First-principles data

Calculations on the reaction C2H3O2* + H2 → AcOH + H* at a full inhibitor layer of acetic acid (bound by AcOH + NH2* → C2H3O2* + NH3; 4.3 per nm²) on amorphous Si3N4 with 4.3 NH2 and 4.3 NH per nm² (1.16 nm² cell) with r2SCAN+rVV10 (remark: one patch of a glass that a learned potential made; the slab has a lower form) yield a Bader charge on the reacting Si atom in the transition state of 3.13 e.
With r2SCAN+rVV10, we obtain for the reaction BuCCH → C6H9* + H* (by C-H scission, opening one of the surface's Si-O bonds; BuCCH = 1-hexyne) on a-SiO2 slab with 4.1 surface OH per nm² (1.45 nm² supercell) (remark: one patch of a glass that a learned potential made; the slab has a lower form) a Bader charge on the reacting Si atom in the transition state of 3.31 e, a Bader charge on the reacting O atom in the transition state of -1.55 e, a Bader charge on the reacting C atom in the transition state of -0.31 e and a Bader charge on the reacting H atom in the transition state of 0.45 e.